Simulation summary

- rhombohedral Ba4N2HI (R-3m, no. 166), fixed Ba4N2HBr cell: DSH computed bandgap energy 2.57 eV
- Ag2Ga2SeSTe2 (C2), +1% biaxial strain in the (001) plane: PBEsol V/N 26.0 Å³ per atom
- MnP-type tungsten phosphide: vdW-DF3-opt2 electronic DOS in a window of about ±0.2 eV centered on the Fermi energy 0.411 states/eV per atom
- Y3ZrCo6Al2 (R3m): r2SCAN ρ 6.880 g/cm^3, average nearest-neighbor distance ⟨dNN⟩ 2.561 Å, a-axis length 5.253 Å, unit-cell edge length c 23.20 Å, average distance from Zr to its 16 nearest neighbors 3.001 Å, average distance from Y to its 16 nearest neighbors 3.023 Å
- TaAu5 (Cmmm): SG4 E_f 0.04 eV/atom
- tetragonal Rb2ZnH4 (I4/mmm, no. 139): LDA E_f -0.24 eV/atom
- tetragonal Ag2Zn (I4/mmm, no. 139), (100) in-plane biaxial strain of +2.4%, no out-of-plane cell relaxation: HSE12s computed bandgap energy 0.00 eV
- Nb5Hf (C2/m), -1.5% uniaxial strain along [100]: HSE12s+SOC computed bandgap energy 0.00 eV
- RbCrSe2 (I-4m2): HSE06 computed bandgap energy 0.00 eV
- CdZn5S5Se (P3m1): MVS me* 0.23 m_0
- hexagonal Ta4ZnC2S (P-6m2, no. 187): r2SCAN+SOC V/N 13.9 Å³ per atom
- ZrBiSe (C2/m): PBEsol computed bandgap energy 0.00 eV